RPBE//rev-vdW-DF2 gives CH3O* → HCHO* + H* on the Ni/Si-terminated NiSi(010) surface (lattice parameters b < a < c) (remark: not checked against measurements) a reaction energy (each species adsorbed separately) of -0.12 eV.